First-principles data

- monoclinic In4P2AsSb (#8): DFT-LDA enthalpy of formation -0.17 eV atom⁻¹
- monoclinic W3Mo intermetallic (#10), +1.5% [100] uniaxial strain: DFT (PBE) electronic density of states near the Fermi level (within about 0.2 eV) 0.491 states/eV per atom